DFT results

Formula & Symmetry & Case & Functional & Remark & Result \\
\hline
tetragonal SnCd$_2$SiAs$_4$ & I$\bar{4}$ & (100)-oriented surface, 14.9-Å-thick slab & hybrid DFT (HSE06) & - & calculated VBM–CBM gap 1.30 eV \\
hexagonal In$_3$Au$_2$ & P6$_3$/mmc & - & WC & doubtful: it includes the strain energy of another functional's geometry & E$_f$ -0.26 eV atom⁻¹ \\
tetragonal Sn$_5$AuP$_4$ & I4/mmm & - & DFT (r2SCAN) & without LO-TO splitting & highest-frequency Γ mode without LO–TO splitting 255 cm-1 \\
tetragonal ZrHfN$_2$O & I4mm & - & MACE-MPA-0 (machine-learned potential) & - & enthalpy of mixing ΔH$_{mix}$ from the I4/mmm end members Zr$_2$N$_2$O and Hf$_2$N$_2$O -8.072 meV atom⁻¹ \\